First-principles data

[DFT-HSE06] AcAsO6V (space group P312): largest magnitude of the magnetisation integrated over one V-centred atomic sphere = 0.80 μB